crystal & symmetry & case & theory & remark & result \\
\hline
ZrSnS$_2$Se$_2$ & - & two-dimensional crystal & DFT (LDA) & doubtful & density of states within about 0.2 eV of the Fermi level 0.169 states/eV per atom \\
hcp Cu & P63/mmc & - & DFT-PBE & - & density of states within about 0.2 eV of the Fermi level 0.329 states/eV per atom; mean Fermi velocity 9.742 10⁵ m/s \\
C15 YIr2 & Fd-3m & - & DFT (r2SCAN) & - & density of states within about 0.2 eV of the Fermi level 0.570 states/eV per atom; melting point 2581 K \\
CdZn2Se2Te & Imm2 & - & DFT-PBEsol & - & density of states within about 0.2 eV of the Fermi level 0.257 states/eV per atom \\
Hg$_2$AsI & P3m1, #156 & - & DFT (r2SCAN) & - & density of states within about 0.2 eV of the Fermi level 0.280 states/eV per atom; mean Fermi velocity 6.860 10⁵ m/s \\
Ba$_3$Al$_2$Si$_2$ (barium aluminum silicide) & Immm, #71 & ε$_{biax}$ = +3% in the (100) plane & MS2 & - & density of states within about 0.2 eV of the Fermi level 0.423 states/eV per atom \\
ordered Ta$_{0.5}$Nb$_{0.5}$ & P2$_1$/m, #11 & - & vdW-DF & - & density of states within about 0.2 eV of the Fermi level 1.458 states/eV per atom; mean Fermi velocity 3.967 10⁵ m/s \\
Ag-Cu-Ga compound Ag$_3$Cu$_3$Ga$_2$ & P$\bar{6}$m2, #187 & - & rev-vdW-DF2 & - & density of states within about 0.2 eV of the Fermi level 0.303 states/eV per atom \\
PbSi$_5$ (lead silicide) & P3m1, #156 & - & DFT-PBEsol & - & density of states within about 0.2 eV of the Fermi level 0.160 states/eV per atom \\
PtRuNi2Si4 & Pm & - & DFT (r2SCAN) & - & density of states within about 0.2 eV of the Fermi level 0.272 states/eV per atom \\
ScTi$_2$BiO$_6$ (scandium titanium bismuth oxide) & R3, #146 & with the lattice vectors of ScAl$_2$BiO$_6$ & DFT-PBEsol & - & density of states within about 0.2 eV of the Fermi level 0.559 states/eV per atom; spin polarisation near the Fermi level 34.63 %; largest spin moment on one atom 0.560 μB \\
LaYTi$_2$O$_6$ (lanthanum yttrium titanium oxide) & P4/mmm, #123 & P = 3 GPa & DFT-PBEsol & - & density of states within about 0.2 eV of the Fermi level 0.384 states/eV per atom \\